{"compound": "a-ZrO2/a-Al2O3 stack", "system": "O vacancy (charge 0; 5.7 Å into the amorphous ZrO2 from the interface; nearest its centre are Zr at 1.8 Å, Zr at 1.9 Å and Zr at 2.1 Å) in a stack", "method": "PBEsol on HSE06 geometries", "remark": "atoms' shifts narrowly missed their lab check; one small model of the interface; includes a wider rearrangement of the stack", "change in initial-state O 1s binding energy caused by the defect at one atom 3.6 Å from its centre [eV]": -0.14, "defect-induced O 1s core-level binding energy shift (initial-state approximation, single atom at 3.7 Å from the defect centre, lower-valued of 2 groups there) [eV]": -0.20, "defect-induced O 1s BE shift without final-state effects (one atom 3.7 Å from the defect center, higher signed value of the 2 site types there) [eV]": 0.02, "change in initial-state O 1s binding energy caused by the defect at one atom 3.8 Å from its centre [eV]": 0.18, "change in initial-state O 1s binding energy caused by the defect at one atom 3.9 Å from its centre [eV]": -0.15}